DFT results

According to HISS, B-site Al in h-BN (spin magnetic moments of 0 and 1 μB in charge states 0 and -1, respectively) (remark: one charge is never the lowest (negative U); this method missed its lab check) has a transition level above valence band (0/-1) of 5.84 eV and a transition level below conduction band (0/-1) of 0.42 eV. According to r2SCAN, Mn on the Ni site at the Σ11 (113)[1-10] symmetric tilt grain boundary in fluorite NiSi2 (solute on the Ni site 1.9 Å away from the interface plane, boundary area of 0.72 nm² per solute atom) (remark: not checked against measurements) has a segregation energy from a substitutional site in bulk NiSi2 (negative if bound) of 1.06 eV. At the DD-r²SCAN level, the Zn-vacancy pair (Zn_{Al}–v_{N}) in wurtzite AlN (space group P6_3mc) (spin magnetic moments of 0 and 1 μB in charge states 0 and -1, respectively) (remark: such values missed their lab check) shows a relaxation energy (charge 0, from the geometry of charge -1) of 0.93 eV, a Huang Rhys factor (charge 0, from the geometry of charge -1) of 19, an effective phonon energy (charge 0, along the 0/-1 configuration coordinate) of 41 meV, a relaxation energy (charge -1, from the geometry of charge 0) of 0.90 eV, a Huang Rhys factor (charge -1, from the geometry of charge 0) of 18 and an effective phonon energy (charge -1, along the 0/-1 configuration coordinate) of 42 meV. According to optB88-vdW//rev-vdW-DF2, the reaction Ir(Me-amd)(CO)2* → Ir(CO)2* + Me-amd* on Ir(111) precovered with 5.0 C2H5 per nm² (1.61 nm² cell, Me-amd: N,N'-dimethylacetamidinate) (remark: the same calculation in rev-vdW-DF2 missed its lab check on clean surfaces' barriers; the barrier may be far too high, as the path may not begin at the reactant's lowest pose; the saddle has no imaginary mode on a rigid slab; the saddle is mainly another motion than the bond's breaking) has an activation barrier from the adsorbed reactant of 1.49 eV, an energy of the transition state relative to the gas-phase reactant of 0.19 eV and an energy of the transition state less that on the clean surface, both relative to the gas of 3.22 eV. According to ωB97X-D3(BJ), the reactant complex of the gas-phase abstraction Rh(EtCp)(chd) + CH3 → Rh(cyclo[CH2CHCHCHCHCH])(EtCp) + CH4 (doublet; chd: 1,3-cyclohexadiene) has a C-H distance (bond that the reaction breaks) of 1.11 Å, a C-H Mayer bond order (bond that the reaction breaks) of 0.93, a C-H distance (bond that the reaction forms) of 2.94 Å and a C-H Mayer bond order (bond that the reaction forms) of 0.00. According to r²SCAN on r²SCAN+rVV10 geometries, a free-standing (-111) film of 6 cation layers cut from monoclinic (P21/c) ZrO2 (bare, doped with 1 Nb for Zr and 1 N for O per 44 Å² cell, dopants in the second cation layer) (remark: the same calculation in r2SCAN+rVV10 missed its lab check) has a segregation energy from the film's middle (negative if favorable) of -0.149 eV per Nb. According to r²SCAN+rVV10, isolated W(ads) on biaxially strained Cu(100) (ε = −3%, compressive) (remark: this method missed its lab check on metal adatoms; the adatom is metastable, as it's lower once it enters or rearranges the surface; functionals disagree on its spin) has an adsorption energy from the free atom (negative if bound) of -3.508 eV. At the r²SCAN on r²SCAN+rVV10 geometries level, the reaction Si-O + NH3 → Si-NH2 + H-O of one molecule with one Si-O bond in amorphous CaMgSi2O6 (at one 1.7 Å bond picked for a low transition state, with the attacked Si bonded to 5 O, and the leaving O to 2 Si at an angle of 126° to the bond) (remark: barely checked against measurements; a learned potential made the glass; other bonds change too; probably about 0.2 eV too low, to judge by coupled cluster on molecules; the search is unsure in glasses with a metal) shows a transition-state energy (relative to the free gas and the empty glass) of 1.36 eV.